Calculated properties

| compound | symmetry | functional | result |
|---|---|---|---|
| C11H11FO2 | P21, no. 4 | r2SCAN+rVV10 | bulk modulus 13 GPa |
| Sc5Ru4Rh | P4/mmm, no. 123 | r²SCAN | shear modulus 60.1 GPa; Young's modulus 159 GPa; Poisson ratio 0.32; density 7.45 g/cm³; hydrostatic bulk modulus 152 GPa; universal anisotropy index 0.52 |
| LiPtAl2 | Fm-3m, no. 225 | r²SCAN | shear modulus 69.0 GPa; Young's modulus 177 GPa; Poisson ratio 0.28; density 7.69 g/cm³; hydrostatic bulk modulus 137 GPa; universal anisotropy index 2.2 |
| Li4FeN2 | P-1 | r²SCAN | nearest neighbours (Fe–N) 1.77 Å; nearest neighbours (Li–N) 1.95 Å |
| NiPdGa2 | P21 | r²SCAN | elastic constant (C44) 59.6 GPa; elastic constant (C55) 56.6 GPa; elastic constant (C66) 56.9 GPa; elastic constant (C15) -4.6 GPa; elastic constant (C25) 2.4 GPa; elastic constant (C35) -6.3 GPa |
| SrSc(PO4)2 | C2/m, no. 12 | r²SCAN | elastic constant (C44) 28.2 GPa; elastic constant (C55) 37.7 GPa; elastic constant (C66) 27.4 GPa; elastic constant (C15) -22.8 GPa; elastic constant (C25) -11.5 GPa; elastic constant (C35) 8.4 GPa |
| C8H10Cl2O4Pb2 | P21/c, no. 14 | r²SCAN | r2SCAN gap without the coupling 4.17 eV |
| TaCoAl | P-62m | r²SCAN | elastic constant (C11) 317 GPa; elastic constant (C12) 128 GPa; elastic constant (C13) 151 GPa; elastic constant (C33) 289 GPa; elastic constant (C44) 138 GPa |
| MgHF3 | P21/m, no. 11 | r2SCAN+rVV10 | quadrupole coupling size (H) 0.124 MHz; highest NQR line (H) 0.094 MHz |
| Bi2Se3 | P21/m | r2SCAN+rVV10 | mean Bader charge (Bi) 1.12 e; mean Bader charge (Se) -0.75 e |
| Li4FeSiO6 | C2 | r2SCAN+U | hole mass (at 3° from a) 2.8 m_e; hole mass (along b) 7.2 m_e; hole mass (at 3° from the normal to the ab plane) 29 m_e |
| Ca3Pa2PuP6 | C2/m, no. 12 | HSE06 | calculated band gap 0.00 eV |